Experiment gives NaI (Fm-3m) a zone-centre LO phonon of 176 cm⁻¹ (NaCl type). HSE gives NaI (Fm-3m) a highest phonon at Γ with LO-TO splitting of 168 cm⁻¹ and a LO phonon at Γ of 168 cm⁻¹.
HSEsol predicts that KEuGeS$_4$ (P2$_1$, monoclinic) has a highest phonon at Γ with LO-TO splitting of 450 cm⁻¹.
As measured, PbSe (Fm-3m) has a zone-centre LO phonon of 133 cm⁻¹ (NaCl type, 300 K). RPBE predicts that rock-salt PbSe has a highest phonon at Γ with LO-TO splitting of 131 cm⁻¹ and a LO phonon at Γ of 131 cm⁻¹.
r2SCAN+rVV10 gives sulvanite Cu$_3$VS$_4$ (P$\bar{4}$3m, cubic) a highest phonon at Γ with LO-TO splitting of 459 cm⁻¹.
Experimentally, BAs (F-43m) has a zone-centre LO phonon of 714 cm⁻¹ (zinc blende, Raman scattering). r2SCAN+D3 gives cubic BAs (F-43m) a highest phonon at Γ with LO-TO splitting of 709 cm⁻¹ and a LO phonon at Γ of 709 cm⁻¹.
r2SCAN+rVV10 predicts that orthorhombic gadolinium orthoferrite (remark: with HSE06's ε∞) has a highest phonon at Γ with LO-TO splitting of 674 cm⁻¹.
In experiments on SiC (F-43m), the zone-centre LO phonon is 972 cm⁻¹ (cubic). GGA-PBEsol predicts that 3C-SiC has a highest phonon at Γ with LO-TO splitting of 957 cm⁻¹ and a LO phonon at Γ of 957 cm⁻¹.
As measured, AlP (F-43m) has a zone-centre LO phonon of 62.1 meV (zincblende). PBE+D3 gives zinc-blende AlP a highest phonon at Γ with LO-TO splitting of 497 cm⁻¹ and a LO phonon at Γ of 497 cm⁻¹.
As measured, BP (F-43m) has a zone-centre LO phonon of 103.4 meV (zincblende, 300 K, Raman). RPBE gives zinc-blende BP (F$\bar{4}$3m, cubic) a highest phonon at Γ with LO-TO splitting of 794 cm⁻¹ and a LO phonon at Γ of 794 cm⁻¹.
PBEsol, harmonic, on the crystal relaxed again in that predicts that zero-dimensional perovskite Cs4PbBr6 (R-3c) has a highest phonon at Γ with LO-TO splitting of 128 cm⁻¹.
In the lab, PbF2 (Fm-3m) shows a zone-centre LO phonon of 340 cm⁻¹ (fluorite, 100 K). r2SCAN+rVV10 predicts that PbF2 (Fm-3m) has a highest phonon at Γ with LO-TO splitting of 333 cm⁻¹ and a LO phonon at Γ of 333 cm⁻¹.
vdW-DF2 gives Nb2AlC MAX phase (P63/mmc) (remark: the same as without the splitting, since it is a metal in vdW-DF2) a highest phonon at Γ with LO-TO splitting of 573 cm⁻¹.
In the lab, CaF2 (Fm-3m) shows a zone-centre LO phonon of 473 cm⁻¹ (fluorite). HSEsol predicts that CaF2 (Fm-3m) has a highest phonon at Γ with LO-TO splitting of 482 cm⁻¹ and a LO phonon at Γ of 482 cm⁻¹.
PBEsol, harmonic, on the crystal relaxed again in that predicts that ZnAl$_2$O$_4$ spinel (Fd$\bar{3}$m, cubic) has a highest phonon at Γ with LO-TO splitting of 804 cm⁻¹.
HSE gives TbMnO$_3$ (Pnma, orthorhombic) a highest phonon at Γ with LO-TO splitting of 731 cm⁻¹.
HSEsol gives T′-Nd$_2$CuO$_4$ (I4/mmm, tetragonal) a highest phonon at Γ with LO-TO splitting of 627 cm⁻¹.
r2SCAN+rVV10 predicts that AlTi$_4$N$_3$ (P6$_3$/mmc, hexagonal) (remark: the same as without the splitting, since it is a metal in r²SCAN+rVV10) has a highest phonon at Γ with LO-TO splitting of 620 cm⁻¹.
When EuF2 (Fm-3m) is measured, the zone-centre LO phonon is 347 cm⁻¹ (fluorite, 298 K). LDA gives EuF2 (Fm-3m) (remark: the same as without the splitting, since it is a metal in LDA) a highest phonon at Γ with LO-TO splitting of 299 cm⁻¹.
PBE0 predicts that LaVO4 (P21/c) has a highest phonon at Γ with LO-TO splitting of 969 cm⁻¹.
r²SCAN predicts that scheelite-type SrMoO4 (I41/a) has a highest phonon at Γ with LO-TO splitting of 917 cm⁻¹.
BLYP gives rock-salt TiN (Fm$\bar{3}$m, cubic) (remark: the same as without the splitting, since it is a metal in BLYP) a highest phonon at Γ with LO-TO splitting of 469 cm⁻¹.
Experimentally, RbF (Fm-3m) has a zone-centre LO phonon of 286 cm⁻¹ (infrared reflectivity oscillator fit). r2SCAN+D3 predicts that rock-salt RbF (Fm$\bar{3}$m, cubic) has a highest phonon at Γ with LO-TO splitting of 278 cm⁻¹ and a LO phonon at Γ of 278 cm⁻¹.
rev-vdW-DF2 gives magnetite (Fe$_3$O$_4$) (Fd$\bar{3}$m, cubic) (remark: the same as without the splitting, since it is a metal in rev-vdW-DF2) a highest phonon at Γ with LO-TO splitting of 613 cm⁻¹.
r²SCAN predicts that corundum-type Mg4Ta2O9 (P-3c1) has a highest phonon at Γ with LO-TO splitting of 818 cm⁻¹.
Measurements on TlCl (Pm-3m) find a zone-centre LO phonon of 158 cm⁻¹ (infrared reflectivity oscillator fit). HSE06+D3 gives B2 TlCl (remark: D3 may have made this false) a highest phonon at Γ with LO-TO splitting of 169 cm⁻¹ and a LO phonon at Γ of 169 cm⁻¹.
In the lab, CaSe (Fm-3m) shows a zone-centre LO phonon of 220 cm⁻¹. HSE gives B1 CaSe a highest phonon at Γ with LO-TO splitting of 263 cm⁻¹ and a LO phonon at Γ of 263 cm⁻¹.
r2SCAN+U, with HSE06's ε∞ predicts that Cr2O3 (R-3c) has a highest phonon at Γ with LO-TO splitting of 751 cm⁻¹.
BLYP predicts that anosovite-type Ta$_3$N$_5$ has a highest phonon at Γ with LO-TO splitting of 897 cm⁻¹.
As measured, EuSe (Fm-3m) has a zone-centre LO phonon of 176 cm⁻¹ (cubic, 4.2 K, Raman scattering). AM05 predicts that rock-salt EuSe (Fm$\bar{3}$m, cubic) (remark: the same as without the splitting, since it is a metal in AM05) has a highest phonon at Γ with LO-TO splitting of 147 cm⁻¹.
Experiment gives KCl (Fm-3m) a zone-centre LO phonon of 216 cm⁻¹. PBE0 gives B1 KCl a highest phonon at Γ with LO-TO splitting of 203 cm⁻¹ and a LO phonon at Γ of 203 cm⁻¹.
In experiments on GaP (F-43m), the zone-centre LO phonon is 403 cm⁻¹ (zincblende, Raman). revPBE+D3 predicts that zinc-blende GaP has a highest phonon at Γ with LO-TO splitting of 401 cm⁻¹ and a LO phonon at Γ of 401 cm⁻¹.
When C (Fd-3m) is measured, the zone-centre LO phonon is 1331 cm⁻¹ (diamond, degenerate with TO, Raman). vdW-DF2 predicts that C (Fd-3m) (remark: the same as without the splitting, since it has no polar mode) has a highest phonon at Γ with LO-TO splitting of 1259 cm⁻¹.